DFT results

Q: What does MS2 give for Al1 Au1 B4 (P6/mmm)?
A: The calculated electronic band gap is 0.00 eV.

Q: What does PET-OMat-S (machine-learned potential) give for C3 Nb1 Ti2 W1 (Cm)?
A: The lowest optical phonon frequency at Γ (imaginary shown as negative) is 156.1 cm^-1.